Simulation summary

* tetragonal CuFeGa2Hf2Ir2 (#115): DFT (r2SCAN) sizes of spin moments (with spin-orbit coupling, Fe) 2.30 μB
* orthorhombic Rh4RuV (#65): DFT (r2SCAN) absorption of a small sphere in water (400 to 700 nm) 6.1 μm²/μm³, absorption of a small sphere in water (700 to 1350 nm) 1.7 μm²/μm³
* monoclinic Cu2Na2PuSe4 (#12): DFT (r2SCAN) states at the Fermi level 0.45 per eV per atom
* tetragonal AuLa2NRu (#123): DFT (r2SCAN) volume 21.4 Å³/atom
* tetragonal H2RbS2Tl (#87): r2SCAN + SOC valence spin splitting 0.00 meV, valence spin splitting coefficient α 0.00 eV Å, conduction spin splitting 0.00 meV, conduction spin splitting coefficient α 0.00 eV Å
* triclinic C44H32 (#2): r2SCAN+rVV10 nearest neighbours (C–H) 1.08 Å, nearest neighbours (C–C) 1.22 Å
* rhombohedral Ga2H8KLi (#148): DFT (r2SCAN) volume 12.9 Å³/atom
* orthorhombic O8RbSbV2 (#62): r2SCAN shifted to the HSE06 gap refractive index at long wavelengths 1.91, electronic permittivity 3.63, refractive index at 589 nm 1.95, birefringence at long wavelengths 0.071, birefringence at 589 nm 0.074, Abbe number 27